A surface O atom (bonded to 2 Si, and to Al of the adsorbate; 0.9 Å below the adsorbate-free surface's top heavy atom) beside reacted AlMe2Cl (split into CH3AlCl (on O) and CH3 (on Si)) on SiO2 (amorphous, 4.1 surface F per nm²) (adsorbed at an areal density of 0.69/nm²) was studied in r2SCAN+rVV10 (remark: one small patch, and a learned potential made the glass; the surface is metastable, as it has a lower form; other products may be lower), where its bond length d(O-Si) equals 1.69 angstrom and its oxygen–aluminum bond distance to the adsorbate equals 2.06 angstrom.